Computed values

InGaZnO$_4$ (amorphous, low density, 5.53 g/cm³), Ga atom (bonded to 4 O; 3.66 Å from the defect) at an O vacancy (charge +2; the missing O was bonded to 1 In, 2 Ga and 1 Zn; nearest metals Ga at 2.1 Å, Ga at 2.2 Å, In at 2.5 Å, Zn at 2.8 Å and Ga at 3.7 Å) by LAK on r2SCAN geometries (remark: such values missed their lab check; a learned potential made the glass; the sign means little, as η is near 1) => quadrupole interaction constant C_Q of the ⁷¹Ga nucleus -19.1 MHz
amorphous In-Ga-Zn oxide (In:Ga:Zn = 4:2:3), Ga atom (with a share of the trapped electrons; neighbours O at 1.86, 1.90 and 1.94 Å; nearest metal In at 2.76 Å; 3.07 Å from the defect) at interstitial H (charge -1; as a hydroxyl; nearest metals Zn at 2.7 Å, Ga at 2.7 Å, Zn at 2.7 Å, In at 2.8 Å and In at 3.0 Å) by DFT-r2SCAN (remark: such values missed their lab check; a learned potential made the glass; metals trap two of the electrons, and in HSE06 such forms are almost never as stable as charge +1; includes a lasting rearrangement of the glass) => quadrupole interaction constant C_Q of the ⁷¹Ga nucleus 16.8 MHz, asymmetry parameter η of the electric field gradient tensor 0.65